r2SCAN+rVV10 predicts that a cluster of 2 In atoms on the bare ZrN(100) surface (lowest-lying isomer found, unreacted with the support) (remark: this method missed its lab check) has an energy gain per atom on clustering of isolated adatoms (positive if clustering is favourable) of 0.26 eV, a dissociation energy for loss of one atom as an isolated adatom of 0.52 eV and an Eb/n relative to isolated gas-phase atoms (positive = bound) of 2.85 eV.